Relaxed structures from a DFT study of In on Hf's site next to interstitial Cu in HfO2 (P21/c)

They can include metastable forms and reference structures, such as a clean host or a free molecule. Learned potentials proposed many of the starting structures, and made any amorphous part.

A periodic cell (CuHf47InO96, charge +2), relaxed in HSE06:
145
Lattice="-4.2463 10.3485 -5.2284 4.2463 10.3485 5.2284 11.134 -5.1742 -5.2284" pbc="T T T"
Hf 7.703 7.631 -8.937
O 6.166 6.488 -7.978
Cu 8.987 5.179 -7.826
O 6.655 3.917 -7.733
O 6.704 9.081 -7.73
O 8.543 1.741 -7.053
O 8.569 6.767 -7.089
O 3.371 6.904 -7.03
Hf 0.013 7.946 -6.803
Hf 5.074 2.793 -6.748
Hf 5.096 7.971 -6.745
Hf 2.287 10.571 -6.384
Hf 7.339 0.209 -6.323
Hf 2.213 5.378 -6.322
Hf 7.329 10.563 -6.304
O 9.098 4.387 -6.204
In 7.07 5.365 -6.13
O 3.972 9.511 -6.051
O 9.061 -0.869 -6.034
O 3.921 4.305 -6.015
O 9.034 9.411 -6.023
O -1.153 9.46 -5.996
O 5.77 1.314 -5.358
O 10.898 6.517 -5.363
O 0.682 11.656 -5.378
O 10.98 -3.838 -5.329
O 10.908 1.316 -5.337
O 0.637 6.5 -5.348
O 5.767 11.696 -5.347
O 10.887 11.677 -5.329
O 5.606 6.572 -5.231
O 1.232 8.971 -5.184
O 6.147 3.788 -5.055
O 6.258 9.033 -5.107
O 8.08 0.881 -4.444
O 2.906 5.984 -4.395
O 8.073 6.075 -4.379
O 2.943 11.204 -4.437
O 8.09 11.228 -4.441
Hf -0.175 10.127 -4.284
O -2.134 11.135 -4.24
Hf 9.772 -0.203 -4.141
Hf 4.624 4.948 -4.079
Hf 9.801 5.026 -4.137
Hf 4.681 10.138 -4.135
Hf 9.78 10.111 -4.139
Hf 9.786 15.315 -4.124
Hf 6.9 2.375 -3.708
Hf 12.028 2.373 -3.696
Hf 1.819 7.517 -3.703
Hf 6.873 7.564 -3.659
Hf 12.04 7.558 -3.701
Hf 1.822 12.739 -3.699
Hf 6.892 12.721 -3.709
Hf 11.953 12.692 -3.697
O 8.64 3.472 -3.498
O 8.611 -1.696 -3.411
O 3.46 3.438 -3.372
O 3.513 8.614 -3.424
O 8.6 8.648 -3.39
O -1.673 8.79 -3.375
O -1.651 13.789 -3.399
O 3.508 13.811 -3.413
O 8.605 13.813 -3.413
O 0.226 11.584 -2.757
O 5.341 1.262 -2.738
O 10.457 1.253 -2.73
O 0.19 6.446 -2.727
O 5.31 6.417 -2.673
O 10.46 6.436 -2.739
O 5.319 11.606 -2.727
O 10.454 11.595 -2.732
O 5.329 16.781 -2.745
O 0.7 9.073 -2.56
O 5.817 -1.245 -2.535
O 0.678 3.921 -2.496
O 5.796 3.912 -2.476
O 10.941 3.935 -2.519
O 5.795 9.096 -2.483
O 10.933 9.091 -2.511
O 0.684 14.27 -2.492
O 5.808 14.269 -2.504
O 7.674 1.736 -1.839
O 12.768 1.705 -1.814
O 2.511 6.881 -1.806
O 7.628 6.902 -1.783
O 12.782 6.888 -1.823
O 2.517 12.07 -1.808
O 7.628 12.053 -1.82
O 2.527 17.239 -1.823
O 2.503 1.684 -1.732
Hf -0.892 2.803 -1.534
Hf 4.234 2.795 -1.524
Hf 9.385 2.821 -1.549
Hf -0.819 7.886 -1.516
Hf 4.24 7.965 -1.509
Hf 9.351 7.983 -1.52
Hf -0.835 13.189 -1.525
Hf 4.245 13.15 -1.517
Hf 1.325 0.152 -1.095
Hf 1.358 5.37 -1.078
Hf 6.46 5.385 -1.074
Hf 11.599 5.392 -1.088
Hf 1.351 10.561 -1.094
Hf 6.453 10.561 -1.074
Hf 1.348 15.762 -1.078
O 3.053 4.289 -0.782
O 8.188 4.3 -0.818
O 13.323 4.311 -0.795
O 3.038 9.463 -0.801
O 8.171 9.479 -0.792
O 3.046 14.652 -0.791
O 4.879 6.494 -0.086
O 10.023 6.505 -0.122
O 4.877 11.671 -0.104
O 5.357 3.823 0.128
O 10.506 3.849 0.1
O 0.222 3.859 0.11
O 0.193 9.006 0.081
O 5.353 9.01 0.123
O 10.499 9.019 0.095
O 0.246 14.205 0.108
O 5.359 14.172 0.119
O 0.252 19.363 0.129
O 2.073 6.039 0.809
O 7.203 6.034 0.808
O 12.34 6.063 0.793
O 2.064 11.215 0.792
O 7.195 11.226 0.817
O 2.104 16.47 0.799
Hf 3.794 4.959 1.097
Hf 8.933 4.964 1.07
Hf 3.785 10.131 1.085
Hf 8.923 10.14 1.076
Hf 3.801 15.31 1.075
Hf 6.024 7.536 1.524
Hf 11.15 7.555 1.514
Hf 6.001 12.704 1.547
O 2.609 8.631 1.818
O 7.736 8.637 1.81
O 2.614 13.821 1.814
O 4.45 6.427 2.518
O 4.446 11.587 2.513
O 4.929 9.089 2.742
Hf 3.338 7.967 3.703

A periodic cell (CuHf47InO96, charge +1, net moment 1 μB), relaxed in HSE06:
145
Lattice="-4.2463 10.3485 -5.2284 4.2463 10.3485 5.2284 11.134 -5.1742 -5.2284" pbc="T T T"
Hf 7.722 7.603 -8.934
O 6.152 6.489 -7.989
Cu 8.952 5.165 -7.824
O 6.666 3.923 -7.734
O 6.696 9.094 -7.733
O 8.541 1.725 -7.051
O 8.527 6.85 -7.062
O 3.373 6.904 -7.031
Hf 5.089 2.8 -6.751
Hf 0.007 7.946 -6.798
Hf 5.107 7.97 -6.75
Hf 2.272 10.565 -6.369
Hf 7.341 0.213 -6.323
Hf 2.214 5.381 -6.319
Hf 7.332 10.568 -6.306
O 9.104 4.338 -6.107
In 7.117 5.372 -6.12
O 9.059 -0.874 -6.03
O 3.923 4.307 -6.017
O -1.15 9.467 -6.034
O 3.965 9.501 -6.045
O 9.047 9.453 -6.024
O 5.77 1.314 -5.356
O 10.896 6.511 -5.36
O 0.675 11.659 -5.374
O 10.949 -3.837 -5.337
O 10.903 1.32 -5.338
O 0.635 6.498 -5.348
O 5.766 11.692 -5.343
O 10.894 11.681 -5.331
O 5.622 6.569 -5.237
O 1.21 8.975 -5.174
O 6.154 3.79 -5.055
O 6.26 9.033 -5.108
O 8.081 0.88 -4.439
O 2.911 5.996 -4.398
O 2.945 11.205 -4.433
O 8.088 11.233 -4.434
O 8.074 6.069 -4.339
Hf -0.234 10.123 -4.274
O -2.138 11.165 -4.337
Hf 9.782 -0.206 -4.14
Hf 4.631 4.954 -4.087
Hf 9.797 4.994 -4.142
Hf 4.678 10.136 -4.137
Hf 9.789 10.124 -4.137
Hf 9.793 15.318 -4.125
Hf 6.9 2.37 -3.702
Hf 12.032 2.373 -3.696
Hf 1.804 7.522 -3.699
Hf 6.878 7.566 -3.659
Hf 12.032 7.553 -3.704
Hf 1.805 12.732 -3.696
Hf 6.895 12.724 -3.705
Hf 11.99 12.699 -3.701
O 8.63 3.463 -3.457
O 8.606 -1.693 -3.41
O 3.467 3.444 -3.383
O 3.509 8.615 -3.422
O -1.635 8.703 -3.415
O 8.605 8.651 -3.394
O -1.648 13.801 -3.409
O 3.504 13.805 -3.415
O 8.606 13.819 -3.409
O 0.216 11.583 -2.756
O 5.339 1.259 -2.737
O 10.457 1.259 -2.729
O 0.199 6.433 -2.726
O 5.312 6.42 -2.676
O 10.459 6.437 -2.735
O 5.323 11.606 -2.727
O 10.457 11.603 -2.731
O 5.329 16.778 -2.742
O 5.814 -1.248 -2.53
O 0.679 3.916 -2.497
O 5.796 3.914 -2.475
O 10.939 3.931 -2.514
O 0.703 9.079 -2.548
O 5.795 9.099 -2.484
O 10.935 9.095 -2.508
O 0.678 14.262 -2.493
O 5.805 14.269 -2.502
O 2.509 1.696 -1.768
O 7.665 1.727 -1.826
O 12.769 1.713 -1.811
O 2.513 6.884 -1.805
O 7.621 6.916 -1.769
O 12.778 6.886 -1.821
O 2.516 12.065 -1.811
O 7.632 12.06 -1.815
O 2.521 17.235 -1.818
Hf -0.894 2.802 -1.532
Hf 4.233 2.798 -1.525
Hf 9.378 2.817 -1.542
Hf -0.837 7.915 -1.517
Hf 4.236 7.969 -1.51
Hf 9.356 7.981 -1.522
Hf 4.241 13.148 -1.521
Hf -0.878 13.174 -1.525
Hf 1.336 0.18 -1.085
Hf 1.348 5.374 -1.08
Hf 6.458 5.389 -1.073
Hf 11.595 5.393 -1.089
Hf 1.342 10.56 -1.093
Hf 6.457 10.564 -1.077
Hf 1.339 15.746 -1.082
O 3.053 4.294 -0.789
O 8.184 4.303 -0.812
O 13.317 4.309 -0.795
O 3.045 9.47 -0.801
O 8.177 9.485 -0.798
O 3.047 14.647 -0.798
O 4.88 6.5 -0.088
O 10.017 6.503 -0.12
O 4.881 11.673 -0.107
O 5.357 3.827 0.127
O 10.501 3.847 0.104
O 0.227 3.856 0.111
O 0.232 9.004 0.092
O 5.358 9.013 0.123
O 10.497 9.015 0.098
O 0.238 14.199 0.112
O 5.36 14.176 0.116
O 0.252 19.366 0.126
O 2.075 6.042 0.806
O 7.196 6.029 0.816
O 12.332 6.059 0.793
O 2.069 11.219 0.793
O 7.197 11.223 0.813
O 2.09 16.428 0.798
Hf 3.793 4.957 1.098
Hf 8.928 4.962 1.075
Hf 3.788 10.132 1.087
Hf 8.923 10.136 1.076
Hf 3.798 15.306 1.078
Hf 6.019 7.539 1.528
Hf 11.151 7.553 1.517
Hf 6.005 12.707 1.541
O 2.615 8.633 1.819
O 7.742 8.624 1.798
O 2.613 13.814 1.813
O 4.447 6.425 2.516
O 4.447 11.591 2.509
O 4.933 9.089 2.741
Hf 3.347 7.975 3.707

A periodic cell (CuHf47InO96), relaxed in HSE06:
145
Lattice="-4.2463 10.3485 -5.2284 4.2463 10.3485 5.2284 11.134 -5.1742 -5.2284" pbc="T T T"
Hf 7.739 7.579 -8.919
Cu 8.451 4.913 -8.173
O 6.114 6.509 -8.011
O 6.679 3.925 -7.768
O 6.682 9.109 -7.732
O 8.525 1.713 -7.066
O 8.511 6.884 -7.072
O 3.376 6.903 -7.031
Hf 5.103 2.815 -6.755
Hf -0.013 7.965 -6.77
Hf 5.118 7.966 -6.752
Hf 7.336 0.217 -6.321
Hf 2.21 5.391 -6.316
Hf 2.244 10.561 -6.338
Hf 7.335 10.569 -6.309
In 7.251 5.4 -6.092
O 9.052 -0.876 -6.028
O 3.921 4.308 -6.02
O 9.11 4.281 -6.027
O -1.166 9.488 -6.045
O 3.946 9.486 -6.03
O 9.046 9.463 -6.018
O 10.928 -3.848 -5.352
O 5.766 1.322 -5.354
O 0.664 11.669 -5.356
O 10.894 1.331 -5.344
O 0.63 6.503 -5.343
O 10.897 6.501 -5.344
O 5.671 6.559 -5.251
O 5.767 11.689 -5.342
O 10.894 11.67 -5.345
O 6.18 3.805 -5.075
O 1.165 9.001 -5.137
O 6.258 9.034 -5.106
O -2.11 11.263 -4.456
O 8.083 0.89 -4.443
O 2.924 6.025 -4.409
O 2.953 11.215 -4.429
O 8.089 11.238 -4.431
O 8.11 6.087 -4.284
Hf -0.333 10.138 -4.2
Hf 9.785 -0.206 -4.139
Hf 4.646 4.965 -4.109
Hf 9.813 4.963 -4.135
Hf 4.673 10.134 -4.141
Hf 9.789 10.119 -4.141
Hf 9.792 15.33 -4.138
Hf 6.899 2.373 -3.699
Hf 12.033 2.371 -3.7
Hf 1.78 7.535 -3.694
Hf 12.028 7.549 -3.702
Hf 6.88 7.571 -3.655
Hf 1.789 12.728 -3.696
Hf 6.902 12.727 -3.703
Hf 12.011 12.655 -3.733
O -1.554 8.541 -3.503
O 8.59 -1.678 -3.404
O 3.478 3.459 -3.398
O 8.618 3.463 -3.417
O 3.497 8.625 -3.413
O 8.602 8.661 -3.383
O -1.655 13.826 -3.407
O 3.502 13.803 -3.418
O 8.608 13.827 -3.405
O 5.335 1.26 -2.734
O 10.454 1.265 -2.729
O 0.211 6.411 -2.726
O 5.314 6.426 -2.684
O 10.466 6.438 -2.718
O 0.219 11.599 -2.743
O 5.334 11.607 -2.73
O 10.449 11.598 -2.736
O 5.322 16.781 -2.731
O 5.801 -1.25 -2.511
O 0.682 3.907 -2.497
O 5.798 3.92 -2.481
O 10.936 3.925 -2.504
O 0.69 9.091 -2.515
O 5.794 9.102 -2.486
O 10.937 9.092 -2.503
O 0.673 14.255 -2.502
O 5.806 14.273 -2.502
O 2.522 1.704 -1.818
O 7.653 1.716 -1.816
O 12.773 1.713 -1.812
O 2.512 6.887 -1.804
O 12.78 6.883 -1.816
O 2.524 12.059 -1.814
O 7.642 12.07 -1.81
O 2.507 17.238 -1.803
O 7.613 6.931 -1.75
Hf -0.895 2.803 -1.528
Hf 4.235 2.802 -1.527
Hf 9.365 2.812 -1.531
Hf -0.873 7.955 -1.519
Hf 4.23 7.974 -1.513
Hf 9.358 7.981 -1.516
Hf -0.919 13.135 -1.535
Hf 4.241 13.145 -1.529
Hf 1.342 0.209 -1.112
Hf 1.335 5.381 -1.084
Hf 6.456 5.393 -1.071
Hf 11.587 5.395 -1.086
Hf 1.333 10.563 -1.086
Hf 6.463 10.567 -1.082
Hf 1.331 15.716 -1.096
O 3.048 4.293 -0.795
O 8.18 4.308 -0.803
O 13.31 4.305 -0.797
O 3.05 9.476 -0.799
O 8.181 9.49 -0.795
O 3.055 14.642 -0.81
O 4.88 6.506 -0.093
O 10.008 6.506 -0.111
O 4.889 11.677 -0.114
O 5.359 3.836 0.121
O 10.496 3.847 0.11
O 0.222 3.854 0.112
O 0.271 9.009 0.114
O 5.364 9.016 0.118
O 10.491 9.017 0.109
O 0.23 14.185 0.112
O 5.364 14.184 0.112
O 0.257 19.357 0.108
O 2.073 6.048 0.799
O 7.19 6.027 0.826
O 12.319 6.06 0.794
O 2.078 11.226 0.797
O 7.201 11.224 0.805
O 2.064 16.35 0.797
Hf 3.789 4.955 1.094
Hf 8.924 4.963 1.085
Hf 3.791 10.133 1.083
Hf 8.92 10.137 1.084
Hf 3.801 15.298 1.082
Hf 6.016 7.541 1.531
Hf 11.145 7.556 1.531
Hf 6.015 12.717 1.529
O 2.617 8.635 1.819
O 7.738 8.625 1.804
O 2.618 13.803 1.813
O 4.444 6.423 2.509
O 4.452 11.597 2.497
O 4.93 9.09 2.726
Hf 3.352 7.978 3.702

A periodic cell (CuHf47InO96, charge +2), relaxed in DD-r2SCAN (22% exact exchange):
145
Lattice="-4.2408 10.328 -5.2028 4.2408 10.328 5.2028 11.0645 -5.164 -5.2028" pbc="T T T"
Hf 7.638 7.616 -8.894
O 6.108 6.471 -7.927
Cu 8.915 5.168 -7.786
O 6.607 3.915 -7.695
O 6.653 9.064 -7.694
O 8.467 1.754 -7
O 8.502 6.751 -7.049
O 3.315 6.914 -6.973
Hf -0.008 7.928 -6.768
Hf 5.031 2.787 -6.712
Hf 5.049 7.954 -6.708
Hf 2.254 10.549 -6.353
Hf 7.281 0.206 -6.289
Hf 2.18 5.365 -6.289
Hf 7.27 10.54 -6.271
O 9.036 4.388 -6.172
In 7.013 5.356 -6.099
O 9.011 -0.847 -6.019
O 3.898 4.321 -6.003
O 8.978 9.404 -6.006
O -1.158 9.456 -5.98
O 3.95 9.516 -6.039
O 10.899 -3.83 -5.295
O 5.718 1.315 -5.325
O 10.83 1.316 -5.303
O 0.61 6.491 -5.316
O 10.819 6.506 -5.331
O 0.657 11.639 -5.347
O 5.714 11.675 -5.313
O 10.809 11.655 -5.296
O 5.557 6.562 -5.2
O 1.212 8.953 -5.162
O 6.215 9.012 -5.084
O 6.105 3.781 -5.032
O 8.01 0.858 -4.399
O 2.86 5.952 -4.351
O 2.896 11.159 -4.395
O 8.021 11.187 -4.4
O 8.005 6.047 -4.341
Hf -0.188 10.11 -4.262
O -2.146 11.105 -4.217
Hf 9.713 -0.199 -4.117
Hf 4.588 4.943 -4.056
Hf 9.738 5.018 -4.113
Hf 4.644 10.123 -4.112
Hf 9.72 10.094 -4.116
Hf 9.726 15.289 -4.1
Hf 6.851 2.375 -3.688
Hf 11.954 2.372 -3.676
Hf 1.796 7.506 -3.684
Hf 11.965 7.547 -3.681
Hf 1.797 12.717 -3.681
Hf 6.845 12.7 -3.688
Hf 11.88 12.673 -3.675
Hf 6.824 7.553 -3.639
O 8.598 3.447 -3.493
O 8.573 -1.714 -3.411
O 3.446 3.411 -3.373
O 3.498 8.577 -3.425
O 8.558 8.612 -3.387
O -1.677 8.774 -3.358
O -1.644 13.745 -3.398
O 3.493 13.762 -3.413
O 8.567 13.766 -3.413
O 10.389 1.249 -2.709
O 5.299 1.259 -2.719
O 0.171 6.433 -2.708
O 5.268 6.403 -2.653
O 10.392 6.423 -2.717
O 0.205 11.558 -2.738
O 5.277 11.582 -2.706
O 10.386 11.573 -2.711
O 5.287 16.746 -2.725
O 5.785 -1.239 -2.526
O 0.671 3.917 -2.487
O 5.764 3.907 -2.467
O 10.884 3.93 -2.509
O 0.691 9.058 -2.549
O 5.762 9.082 -2.473
O 10.876 9.077 -2.502
O 0.676 14.243 -2.484
O 5.775 14.243 -2.494
O 12.685 1.72 -1.787
O 7.612 1.755 -1.808
O 2.475 6.892 -1.777
O 7.568 6.909 -1.753
O 12.698 6.895 -1.793
O 2.48 12.068 -1.78
O 7.569 12.052 -1.789
O 2.494 17.224 -1.798
O 2.471 1.701 -1.707
Hf -0.893 2.796 -1.523
Hf 4.207 2.788 -1.516
Hf 9.333 2.813 -1.537
Hf -0.824 7.872 -1.502
Hf 4.212 7.948 -1.499
Hf 9.3 7.965 -1.51
Hf 4.218 13.122 -1.508
Hf -0.836 13.158 -1.518
Hf 1.312 0.152 -1.089
Hf 1.343 5.359 -1.073
Hf 6.421 5.372 -1.067
Hf 11.535 5.379 -1.081
Hf 1.336 10.537 -1.087
Hf 6.414 10.538 -1.067
Hf 1.334 15.729 -1.073
O 3.047 4.303 -0.797
O 8.157 4.313 -0.83
O 13.268 4.324 -0.807
O 3.034 9.467 -0.813
O 8.14 9.482 -0.804
O 3.039 14.643 -0.803
O 4.846 6.486 -0.079
O 9.965 6.495 -0.115
O 4.843 11.652 -0.097
O 0.226 3.849 0.106
O 5.334 3.817 0.124
O 10.459 3.84 0.097
O 0.197 8.989 0.079
O 5.33 8.992 0.12
O 10.452 8.999 0.092
O 5.337 14.144 0.114
O 0.249 14.176 0.105
O 0.255 19.323 0.126
O 2.049 6.008 0.823
O 7.153 6.002 0.825
O 12.264 6.03 0.81
O 2.039 11.174 0.808
O 7.145 11.184 0.833
O 2.085 16.426 0.811
Hf 3.776 4.954 1.093
Hf 8.891 4.958 1.068
Hf 3.769 10.115 1.083
Hf 8.881 10.124 1.072
Hf 3.785 15.285 1.072
Hf 5.994 7.525 1.517
Hf 11.096 7.544 1.508
Hf 5.972 12.684 1.539
O 2.613 8.595 1.793
O 7.715 8.601 1.784
O 2.616 13.777 1.791
O 4.426 6.413 2.512
O 4.423 11.564 2.508
O 4.916 9.073 2.724
Hf 3.333 7.95 3.688

A periodic cell (CuHf47InO96, charge +1, net moment 1 μB), relaxed in DD-r2SCAN (22% exact exchange):
145
Lattice="-4.2408 10.328 -5.2028 4.2408 10.328 5.2028 11.0645 -5.164 -5.2028" pbc="T T T"
Hf 7.657 7.59 -8.891
O 6.094 6.472 -7.938
Cu 8.879 5.153 -7.785
O 6.62 3.921 -7.697
O 6.645 9.078 -7.698
O 8.465 1.738 -6.999
O 8.459 6.836 -7.02
O 3.319 6.913 -6.975
Hf -0.013 7.928 -6.764
Hf 5.046 2.793 -6.716
Hf 5.061 7.953 -6.714
Hf 7.283 0.211 -6.29
Hf 2.181 5.368 -6.288
Hf 2.24 10.543 -6.338
Hf 7.274 10.544 -6.275
O 9.042 4.341 -6.079
In 7.061 5.364 -6.089
O 9.009 -0.851 -6.015
O 3.9 4.323 -6.005
O 8.994 9.449 -6.009
O -1.153 9.466 -6.02
O 3.942 9.506 -6.033
O 10.87 -3.828 -5.304
O 5.719 1.315 -5.324
O 10.826 1.32 -5.305
O 0.608 6.49 -5.316
O 10.818 6.5 -5.328
O 0.651 11.642 -5.344
O 5.714 11.672 -5.31
O 10.816 11.66 -5.3
O 5.574 6.559 -5.207
O 1.191 8.958 -5.152
O 6.218 9.013 -5.086
O 6.113 3.783 -5.034
O 8.012 0.859 -4.396
O 2.866 5.964 -4.356
O 2.899 11.161 -4.392
O 8.019 11.192 -4.393
O 8.004 6.039 -4.299
Hf -0.246 10.106 -4.252
O -2.151 11.134 -4.311
Hf 9.723 -0.202 -4.117
Hf 4.596 4.949 -4.065
Hf 9.734 4.986 -4.119
Hf 4.642 10.121 -4.115
Hf 9.728 10.108 -4.115
Hf 9.733 15.292 -4.103
Hf 6.851 2.371 -3.683
Hf 11.959 2.373 -3.677
Hf 1.781 7.512 -3.681
Hf 11.958 7.542 -3.685
Hf 1.78 12.711 -3.679
Hf 6.848 12.703 -3.685
Hf 11.918 12.679 -3.681
Hf 6.829 7.556 -3.64
O 8.589 3.438 -3.452
O 8.567 -1.71 -3.41
O 3.453 3.418 -3.385
O 3.494 8.579 -3.423
O 8.564 8.615 -3.393
O -1.636 8.685 -3.402
O -1.64 13.757 -3.408
O 3.489 13.757 -3.417
O 8.568 13.772 -3.409
O 5.297 1.256 -2.719
O 10.39 1.255 -2.708
O 0.181 6.421 -2.708
O 5.27 6.406 -2.657
O 10.391 6.424 -2.715
O 0.196 11.559 -2.738
O 5.281 11.582 -2.707
O 10.39 11.58 -2.711
O 5.288 16.743 -2.723
O 5.782 -1.242 -2.521
O 0.672 3.912 -2.489
O 5.765 3.91 -2.467
O 10.882 3.926 -2.505
O 0.694 9.064 -2.539
O 5.762 9.085 -2.475
O 10.879 9.081 -2.5
O 0.671 14.236 -2.486
O 5.773 14.244 -2.494
O 7.605 1.747 -1.796
O 12.686 1.73 -1.783
O 2.477 6.894 -1.777
O 12.694 6.894 -1.793
O 2.481 12.063 -1.784
O 7.573 12.06 -1.785
O 2.488 17.222 -1.792
O 2.477 1.713 -1.745
O 7.562 6.925 -1.74
Hf -0.895 2.795 -1.522
Hf 4.207 2.791 -1.518
Hf 9.327 2.809 -1.531
Hf -0.841 7.9 -1.504
Hf 4.21 7.952 -1.501
Hf 9.305 7.963 -1.513
Hf -0.88 13.144 -1.518
Hf 4.215 13.12 -1.513
Hf 1.324 0.18 -1.081
Hf 1.334 5.363 -1.075
Hf 6.42 5.376 -1.066
Hf 11.531 5.38 -1.083
Hf 1.329 10.537 -1.087
Hf 6.419 10.541 -1.071
Hf 1.325 15.712 -1.077
O 3.048 4.308 -0.804
O 8.154 4.317 -0.824
O 13.262 4.321 -0.808
O 3.04 9.474 -0.813
O 8.148 9.489 -0.812
O 3.042 14.638 -0.81
O 4.847 6.491 -0.082
O 9.96 6.493 -0.113
O 4.848 11.654 -0.101
O 0.231 3.847 0.107
O 5.335 3.82 0.122
O 10.455 3.838 0.1
O 0.235 8.987 0.089
O 5.336 8.996 0.118
O 10.45 8.996 0.094
O 5.339 14.148 0.111
O 0.242 14.17 0.107
O 0.255 19.327 0.122
O 2.051 6.012 0.82
O 7.147 5.997 0.831
O 12.258 6.027 0.81
O 2.045 11.178 0.808
O 7.148 11.181 0.828
O 2.07 16.382 0.81
Hf 3.777 4.952 1.093
Hf 8.887 4.956 1.072
Hf 3.772 10.117 1.084
Hf 8.882 10.121 1.072
Hf 3.783 15.281 1.074
Hf 5.991 7.529 1.521
Hf 11.098 7.542 1.511
Hf 5.977 12.687 1.533
O 2.619 8.597 1.794
O 7.722 8.588 1.771
O 2.616 13.77 1.789
O 4.424 6.411 2.51
O 4.424 11.568 2.503
O 4.92 9.074 2.723
Hf 3.341 7.957 3.691

A periodic cell (CuHf47InO96), relaxed in DD-r2SCAN (22% exact exchange):
145
Lattice="-4.2408 10.328 -5.2028 4.2408 10.328 5.2028 11.0645 -5.164 -5.2028" pbc="T T T"
Hf 7.677 7.563 -8.873
Cu 8.421 4.885 -8.094
O 6.063 6.483 -7.955
O 6.633 3.916 -7.731
O 6.632 9.093 -7.698
O 8.45 1.73 -7.014
O 3.323 6.913 -6.977
O 8.435 6.896 -7.014
Hf 5.062 2.806 -6.721
Hf -0.031 7.946 -6.736
Hf 5.071 7.951 -6.717
Hf 7.281 0.214 -6.291
Hf 2.18 5.377 -6.286
Hf 2.212 10.539 -6.309
Hf 7.279 10.546 -6.279
In 7.182 5.399 -6.071
O 9.006 -0.853 -6.018
O 3.9 4.324 -6.01
O 9.054 4.299 -6.026
O -1.162 9.492 -6.036
O 3.925 9.492 -6.02
O 9.001 9.47 -6.01
O 10.852 -3.838 -5.316
O 5.716 1.323 -5.322
O 10.818 1.331 -5.313
O 0.605 6.493 -5.312
O 10.82 6.491 -5.314
O 0.64 11.651 -5.327
O 5.716 11.669 -5.31
O 10.819 11.651 -5.314
O 5.617 6.553 -5.219
O 6.141 3.8 -5.056
O 1.151 8.981 -5.119
O 6.218 9.016 -5.086
O 8.015 0.867 -4.402
O 2.88 5.991 -4.368
O -2.126 11.216 -4.413
O 2.909 11.172 -4.388
O 8.021 11.195 -4.391
O 8.033 6.05 -4.249
Hf -0.341 10.121 -4.181
Hf 9.728 -0.203 -4.119
Hf 4.612 4.958 -4.088
Hf 9.748 4.959 -4.119
Hf 4.639 10.119 -4.119
Hf 9.731 10.103 -4.121
Hf 9.734 15.3 -4.116
Hf 6.852 2.373 -3.683
Hf 11.96 2.372 -3.683
Hf 1.759 7.524 -3.678
Hf 11.956 7.538 -3.684
Hf 11.94 12.635 -3.714
Hf 1.768 12.708 -3.68
Hf 6.855 12.705 -3.684
Hf 6.832 7.56 -3.638
O -1.544 8.504 -3.508
O 8.554 -1.698 -3.407
O 3.466 3.429 -3.402
O 8.581 3.435 -3.422
O 3.484 8.588 -3.416
O 8.564 8.621 -3.387
O -1.641 13.775 -3.412
O 3.491 13.754 -3.422
O 8.571 13.778 -3.407
O 5.293 1.257 -2.716
O 10.388 1.261 -2.711
O 0.195 6.397 -2.707
O 5.273 6.411 -2.665
O 10.398 6.423 -2.703
O 0.204 11.576 -2.726
O 5.293 11.583 -2.711
O 10.384 11.573 -2.717
O 5.282 16.746 -2.713
O 5.772 -1.244 -2.505
O 0.677 3.903 -2.49
O 5.769 3.915 -2.475
O 10.881 3.92 -2.498
O 0.684 9.076 -2.509
O 5.763 9.087 -2.479
O 10.882 9.076 -2.496
O 0.67 14.231 -2.496
O 5.777 14.247 -2.495
O 2.488 1.725 -1.788
O 7.594 1.737 -1.789
O 12.689 1.733 -1.785
O 2.478 6.897 -1.777
O 12.696 6.891 -1.788
O 2.49 12.058 -1.786
O 7.583 12.068 -1.782
O 2.474 17.227 -1.775
O 7.555 6.94 -1.723
Hf -0.893 2.793 -1.519
Hf 4.211 2.795 -1.52
Hf 9.317 2.804 -1.524
Hf -0.871 7.935 -1.513
Hf 4.205 7.956 -1.505
Hf 9.309 7.962 -1.51
Hf -0.918 13.108 -1.528
Hf 4.217 13.117 -1.522
Hf 1.33 0.206 -1.104
Hf 1.323 5.368 -1.079
Hf 6.42 5.38 -1.067
Hf 11.526 5.381 -1.082
Hf 1.321 10.541 -1.083
Hf 6.426 10.544 -1.076
Hf 1.319 15.683 -1.091
O 3.047 4.309 -0.812
O 8.153 4.323 -0.819
O 13.257 4.318 -0.811
O 3.046 9.48 -0.814
O 8.154 9.493 -0.811
O 3.053 14.636 -0.826
O 4.85 6.497 -0.088
O 9.954 6.496 -0.107
O 4.857 11.657 -0.108
O 0.229 3.843 0.108
O 5.339 3.828 0.115
O 10.451 3.838 0.104
O 0.269 8.99 0.105
O 5.343 8.997 0.113
O 10.447 8.998 0.103
O 0.236 14.155 0.105
O 5.344 14.155 0.107
O 0.264 19.319 0.104
O 2.05 6.016 0.814
O 7.142 5.994 0.84
O 12.248 6.026 0.81
O 2.053 11.183 0.812
O 7.152 11.179 0.821
O 2.039 16.296 0.812
Hf 3.775 4.951 1.089
Hf 8.885 4.957 1.08
Hf 3.776 10.117 1.078
Hf 8.881 10.12 1.078
Hf 3.786 15.271 1.078
Hf 5.989 7.531 1.523
Hf 11.093 7.544 1.521
Hf 5.988 12.696 1.521
O 2.622 8.598 1.791
O 7.721 8.587 1.775
O 2.625 13.753 1.786
O 4.422 6.41 2.501
O 4.43 11.573 2.492
O 4.919 9.075 2.708
Hf 3.348 7.96 3.684
